Simulation summary

At the PET-OMat-S (machine-learned potential) level, Li2InGaSe4 (I-4) shows an elastic constant C44 of 23.18 GPa, a VRH Poisson's ratio of 0.289, a longitudinal wave speed cL in a polycrystal of 3.617 km s⁻¹, a polycrystalline transverse sound velocity of 1.970 km s⁻¹ and a Debye temperature derived from elastic moduli of 222.1 K.
According to PET-OMat-S (machine-learned potential), V2B (I4/mcm) has an elastic constant C44 of 187.2 GPa, a maximum zone-centre vibrational frequency of the computational cell of 586.1 cm⁻¹, a VRH Poisson's ratio of 0.236, a longitudinal wave speed cL in a polycrystal of 8.409 km s⁻¹, a polycrystalline transverse sound velocity of 4.942 km s⁻¹ and a Debye temperature derived from elastic moduli of 741.8 K.
At the MACE-MPA-0 (machine-learned potential) level, La2W4Pb3SiC2 (I4mm) shows an elastic constant C44 of 42.27 GPa, a maximum zone-centre vibrational frequency of the computational cell of 655.8 cm⁻¹, a VRH Poisson's ratio of 0.312, a longitudinal wave speed cL in a polycrystal of 3.988 km s⁻¹, a polycrystalline transverse sound velocity of 2.085 km s⁻¹ and a Debye temperature derived from elastic moduli of 256.2 K.
According to PET-MAD-S 1.6 (machine-learned potential), Ga2AlN2P (P3m1) has an elastic constant C44 of 69.70 GPa, a VRH Poisson's ratio of 0.283, a Vickers hardness (empirical model) of 10.99 GPa, a longitudinal wave speed cL in a polycrystal of 7.255 km s⁻¹, a polycrystalline transverse sound velocity of 3.989 km s⁻¹ and a Debye temperature derived from elastic moduli of 554.0 K.
According to PET-OMat-S (machine-learned potential), In3AlSbAs3 (R3m) has an elastic constant C44 of 22.87 GPa, a VRH Poisson's ratio of 0.272, a Vickers hardness (empirical model) of 3.933 GPa, a longitudinal wave speed cL in a polycrystal of 4.077 km s⁻¹, a polycrystalline transverse sound velocity of 2.281 km s⁻¹ and a Debye temperature derived from elastic moduli of 243.9 K.
At the SevenNet-l3i5 (machine-learned potential) level, In2Ga3N5 (I-4m2) shows an elastic constant C44 of 94.35 GPa, a VRH Poisson's ratio of 0.304, a Vickers hardness (empirical model) of 10.41 GPa, a longitudinal wave speed cL in a polycrystal of 6.237 km s⁻¹, a polycrystalline transverse sound velocity of 3.307 km s⁻¹ and a Debye temperature derived from elastic moduli of 463.2 K.
According to PET-OMat-S (machine-learned potential), MgSb2C2 (P-3m1) has an elastic constant C44 of 0.57 GPa and a VRH Poisson's ratio of 0.233.
At the rVV10 level, MnZnSe2 (P-4m2) (remark: not the ground state) shows an elastic constant C44 of 14.39 GPa, a largest on-site spin moment of 4.272 μ_B and a VRH Poisson's ratio of 0.267.
At the PET-OMAD-S (machine-learned potential) level, Cu2ZnZrSe4 (I-4) shows an elastic constant C44 of 18.58 GPa, a VRH Poisson's ratio of 0.396, a longitudinal wave speed cL in a polycrystal of 3.961 km s⁻¹, a polycrystalline transverse sound velocity of 1.644 km s⁻¹ and a Debye temperature derived from elastic moduli of 196.2 K.
At the MACE-MPA-0 (machine-learned potential) level, Mg7S5SeTe (R3m) shows an elastic constant C44 of 41.37 GPa, a VRH Poisson's ratio of 0.246, a longitudinal wave speed cL in a polycrystal of 6.034 km s⁻¹, a polycrystalline transverse sound velocity of 3.503 km s⁻¹ and a Debye temperature derived from elastic moduli of 431.5 K.
At the PET-OMAD-S (machine-learned potential) level, ScZn2 (P-3m1) shows an elastic constant C44 of 30.52 GPa, a VRH Poisson's ratio of 0.316, a longitudinal wave speed cL in a polycrystal of 4.628 km s⁻¹, a polycrystalline transverse sound velocity of 2.401 km s⁻¹ and a Debye temperature derived from elastic moduli of 315.3 K.
At the MACE-MPA-0 (machine-learned potential) level, Ta2RuAl3 (P63/mmc) shows an elastic constant C44 of 95.93 GPa, a VRH Poisson's ratio of 0.302, a longitudinal wave speed cL in a polycrystal of 5.494 km s⁻¹, a polycrystalline transverse sound velocity of 2.926 km s⁻¹ and a Debye temperature derived from elastic moduli of 390.1 K.